DFT results

α-quartz SiO2 (P3221), Zr-vacancy pair (Zr_Si–Vac_O), M_tot = 0 μ_B at q = +2, M_tot = 1 μ_B at q = +1, metastable state at q = +1 by HSE (remark: it has rearranged away from the named sites; one charge is never the lowest (negative U); an unsure charge correction) => ΔQ (+2/+1) 17.26 amu^½ Å, largest single-atom relaxation between charge states +2 and +1 1.73 Å
β-Si3N4, C-Ti pair (C_Si–Ti_Si), M_tot = 0 μ_B at q = -2, M_tot = 1 μ_B at q = -3, metastable state at q = -2 by r²SCAN (remark: it has rearranged away from the named sites) => ΔQ (-2/-3) 1.10 amu^½ Å, largest single-atom relaxation between charge states -2 and -3 0.11 Å
wurtzite AlN (P63mc), Ca on Al's site next to interstitial H, net spin 1 μB at charge +1 and 0 μB at charge 0 by DD-r²SCAN => ΔQ (+1/0) 1.48 amu^½ Å, largest single-atom relaxation between charge states +1 and 0 0.14 Å
c-Si, B-Si pair (B_Si–Si_i), overall spin moment 1 μB when the defect charge is 0, 0 μB when it is -1 by HISS (remark: one charge is never the lowest (negative U)) => ΔQ (0/-1) 2.20 amu^½ Å, largest single-atom relaxation between charge states 0 and -1 0.26 Å
m-HfO2, W-H pair (W_Hf–H_i), overall spin moment 0 μB when the defect charge is +3, 1 μB when it is +2 by HSE (remark: the pair isn't bound at some charges) => ΔQ (+3/+2) 1.57 amu^½ Å, largest single-atom relaxation between charge states +3 and +2 0.12 Å
zinc-blende GaAs (F-43m), Ga-vacancy pair (Ga_As–Vac_As), M_tot = 1 μ_B at q = 0, M_tot = 0 μ_B at q = -1, metastable state at q = -1 by HISS => ΔQ (0/-1) 3.72 amu^½ Å, largest single-atom relaxation between charge states 0 and -1 0.26 Å
monoclinic Ga2O3, Mo substituting for Ga (Mo_Ga), 6-fold O-coordinated Ga site, mean distance 2.00 Å, total magnetic moment 2 μB for q = +1 and 3 μB for q = 0 by r²SCAN => ΔQ (+1/0) 1.45 amu^½ Å, largest single-atom relaxation between charge states +1 and 0 0.11 Å
near-interface H_i at the GaN(0001)/Al2SiO5 interface, a-Al2SiO5 on N-face GaN(000-1), interface 2, 2.3 Å into the a-Al2SiO5, 2 O neighbours for q = +1, 1 Al for q = -1 by HSE (remark: one site in one model; a metastable level; the H stays a proton, with its electrons on the stack's own atoms; this method missed its lab check; includes rebonding) => ΔQ (0/-1) 10.1 amu^½ Å